First-principles data

Formula & Case & Method & Remark & Result \\
\hline
amorphous SiO2 with 4.1 F per nm² & ligand transfer F* + SiCl2(CH3)2 → Cl* + SiFCl(CH3)2, which hands Cl to a top Si atom (originally bonded to 3 O and 1 F), 1.45 nm² cell & rev-vdW-DF2//r²SCAN+rVV10 & not checked against measurements; one patch of a glass that a learned potential made & adsorption energy of the unreacted molecule (negative = exothermic) -0.47 eV; ΔE_rxn (separated reactants → separated products) 0.10 eV; energy of reaction from the isolated reactants to the adsorbed products, without desorption -0.07 eV; E_des of the gaseous product 0.16 eV \\
Si(111):H with one H per top Si & etch step (*Si)SiCl3 + HCl(g) → *SiH + SiCl4(g) (HCl breaking the last Si-Si back bond; once the site has reacted with 2 HCl), cell area 1.15 nm² & rev-vdW-DF2//r²SCAN+rVV10 & not checked against measurements & adsorption energy of the unreacted molecule (negative = exothermic) -0.18 eV; reaction energy from the separated reactants to the separated products, at the best site found -1.13 eV \\